Simulation summary

| Compound | Symmetry | Case | Theory | Thermoelectric power at 600 K and a carrier density of 1e+18 cm⁻³ [μV K⁻¹] | Thermoelectric power at 600 K and a carrier density of 1e+19 cm⁻³ [μV K⁻¹] | Thermoelectric power at 600 K and a carrier density of 1e+20 cm⁻³ [μV K⁻¹] | Thermoelectric power at 600 K and a carrier density of 1e+21 cm⁻³ [μV K⁻¹] |
|---|---|---|---|---|---|---|---|
| HgO (mercuric oxide) | P3221 | positive charge carriers (holes) | HSE06+SOC | 778 | 580 | 383 | 194 |